Computed values

DFT (PBEsol) gives Mg4Te7O (space group R3) (remark: doubtful: the cell and its end members may not have kept one structure) a mixing energy relative to MgO2 and MgTe2 in the Pa-3 structure of 36.93 meV/atom.